We ran rev-vdW-DF2 on Mo(CH2CHCHCH2)(CH2CHCCH2) adsorbed on Mo(110) precovered with 8.0 O per nm² (1.12 nm² cell) (remark: the layer rearranges into a higher form than its reference, and a lower one may exist) and found that its shortest bond from adsorbate Mo to surface Mo is 2.57 Å, its shortest bond from adsorbate C to surface Mo is 2.27 Å, its shortest bond from adsorbate H to surface Mo is 1.94 Å, its longest Mo-C bond length within the adsorbate is 2.35 Å, its longest C-C bond length within the adsorbate is 1.50 Å and its C-H bond length within the adsorbate is 1.19 Å.